First-principles data

[r²SCAN] HfZrSi₂As₂ [P4mm] (remark: doubtful): density of states within about 0.2 eV of the Fermi level = 0.309 states/eV per atom
[PBEsol] Ni₆FeSb [Cmmm]: density of states within about 0.2 eV of the Fermi level = 0.940 states/eV per atom, spin polarisation near the Fermi level = -30.84 %, shear modulus (Hill average) = 78.22 GPa, Young's modulus (Hill average) = 208.2 GPa, largest spin moment on one atom = 2.850 μB, Poisson's ratio (Hill average) = 0.331
[rVV10] Pb2NH [P-3m1]: density of states within about 0.2 eV of the Fermi level = 0.252 states/eV per atom, mean Fermi velocity = 5.638 10⁵ m/s
[WC] CaLa₂SnO [P4/mmm]: density of states within about 0.2 eV of the Fermi level = 0.882 states/eV per atom
[PBEsol] Y3Rh2Ag [P4/mmm], +0.75% biaxial strain in the (001) plane (remark: doubtful): density of states within about 0.2 eV of the Fermi level = 0.723 states/eV per atom, energy relative to the unstrained cell = 0.811 meV/atom
[PBEsol] Ba2AuIn3 [Cm], -3% biaxial strain in the (001) plane: density of states within about 0.2 eV of the Fermi level = 0.684 states/eV per atom, energy relative to the unstrained cell = 12.24 meV/atom, mean in-plane stress, positive in tension = -2.338 GPa
[r²SCAN] Zr₃S₄Te₂ [P3̄m1], -1% biaxial strain in the (0001) plane: density of states within about 0.2 eV of the Fermi level = 0.226 states/eV per atom
[r²SCAN] NiHf [P2₁/m]: density of states within about 0.2 eV of the Fermi level = 0.561 states/eV per atom, mean Fermi velocity = 3.366 10⁵ m/s
[OFR2] WNi₂ [Immm]: density of states within about 0.2 eV of the Fermi level = 0.592 states/eV per atom, mean Fermi velocity = 4.198 10⁵ m/s
[HISS] TiMo₂ [Fd3̄m]: density of states within about 0.2 eV of the Fermi level = 0.339 states/eV per atom
[PBEsol] Ta₃Mo₅ [C2]: density of states within about 0.2 eV of the Fermi level = 0.510 states/eV per atom, shear modulus (Hill average) = 106.0 GPa, Young's modulus (Hill average) = 279.3 GPa, Poisson's ratio (Hill average) = 0.317, longitudinal speed of sound in a polycrystal = 5.480 km/s, transverse speed of sound in a polycrystal = 2.834 km/s
[LDA] TiIrSi2 [Pmc21]: density of states within about 0.2 eV of the Fermi level = 0.606 states/eV per atom